First-principles data

## Ga3NAs2 (I-4m2)
DFT (PBEsol) results
remark: without LO-TO splitting
top optical phonon: 435 cm⁻¹

## CaLaNiCu (No. 38)
r2SCAN meta-GGA results
volume: 23.2 Å³ per atom

## LaCuSe<sub>2</sub> (No. 51)
r2SCAN meta-GGA results
calculated band gap: 0.38 eV

## antiperovskite Mn3InN (Pm-3m)
r2SCAN meta-GGA results
volume: 13.6 Å³ per atom

## BeZnSnSiP4 (I-4)
HISS results
calculated smallest direct gap: 2.307 eV

## WNiB (No. 63)
DFT (PBEsol) results
energy of formation: -0.34 eV per atom

## Co<sub>4</sub>Ni<sub>6</sub>CuAg (No. 139)
MACE-MPA-0 (machine-learned potential) results
shear modulus (Hill average): 92.41 GPa
Young's modulus (Hill average): 238.4 GPa
highest zone-centre vibration of the computed cell: 257.7 cm⁻¹
energy of mixing from Co2Ni3Cu and Co2Ni3Ag in the P4/mmm structure: 2.227 meV/atom
Poisson's ratio (Hill average): 0.290
longitudinal speed of sound in a polycrystal: 5.877 km/s

## Ge5SSeTe3 (Cm), +2% biaxial strain in the (001) plane, other dimensions held
r2SCAN meta-GGA results
lowest optical phonon at the zone centre (negative if imaginary): 29.84 cm⁻¹

## Cs<sub>2</sub>RbRhF<sub>6</sub> (No. 148)
r2SCAN meta-GGA results
long-wavelength refractive index (mean over directions): 1.552
birefringence (extraordinary less ordinary index): 0.000

## Y2IrSi2 (P4/mbm)
r2SCAN-L results
density of states within about 0.2 eV of the Fermi level: 0.496 states/eV per atom

## Rb<sub>2</sub>P<sub>3</sub>N<sub>3</sub> (No. 69)
HSE06 hybrid DFT results
remark: doubtful: it includes the strain energy of another functional's geometry
energy of mixing from RbN3 and RbP3 in the I4/mcm structure: 163.8 meV/atom

## NbPdZn<sub>2</sub> (No. 123)
HSE06 hybrid DFT results
remark: without LO-TO splitting
top optical phonon: 221 cm⁻¹

## Ba<sub>2</sub>HfZrO<sub>6</sub> (No. 225), biaxially strained by -3% in the (001) plane
MACE-MPA-0+D3(BJ) (machine-learned potential) results
energy relative to the unstrained cell: 32.35 meV/atom
mean in-plane stress, positive in tension: -12.40 GPa

## SiGeO<sub>4</sub> (No. 18)
r2SCAN meta-GGA results
lowest optical phonon at the zone centre (negative if imaginary): 244.3 cm⁻¹
mean lattice thermal conductivity at 300 K: 28.56 W/(m K)
mean lattice thermal conductivity at 300 K with a single isotope of each element: 29.63 W/(m K)

## InAl<sub>3</sub>Sb<sub>4</sub> (No. 121)
r2SCAN meta-GGA results
lowest optical phonon at the zone centre (negative if imaginary): 60.15 cm⁻¹
mean electronic relative permittivity: 11.10
long-wavelength refractive index (mean over directions): 3.332

## AlGeO<sub>3</sub> (No. 162), under 2.5 GPa
G0W0+BSE results
refractive index at 589 nm with excitons: 1.811

## Y<sub>3</sub>InN (No. 221)
r2SCAN meta-GGA results
energy of formation: -1.20 eV per atom

## pyrite-type PtP<sub>2</sub> (No. 205)
DFT-LDA results
calculated band gap: 1.05 eV

## RuBiSe (No. 14)
r2SCAN meta-GGA results
volume: 21.2 Å³ per atom

## NbRh (No. 10), under 6 GPa
r2SCAN meta-GGA results
density of states within about 0.2 eV of the Fermi level: 0.936 states/eV per atom

## RbCN (No. 59)
r2SCAN meta-GGA results
remark: without LO-TO splitting
top optical phonon: 2140 cm⁻¹

## DyGeTe<sub>3</sub> (No. 162)
HSE06+D3(BJ) results
net moment: 0.99 μB per atom

## PbGe7 (R3)
r2SCAN meta-GGA results
remark: without LO-TO splitting
top optical phonon: 257 cm⁻¹

## CoZrF6 (R-3)
HSE06 hybrid DFT results
net moment: 0.38 μB per atom